We ran DFT-r2SCAN on Au4TiZr2 (No. 139) and found that its volume is 18.6 Å³/atom.